low-cristobalite AlPO4 [C2221] was studied in PBE0@PBE, where its calculated lowest direct bandgap equals 8.140 eV.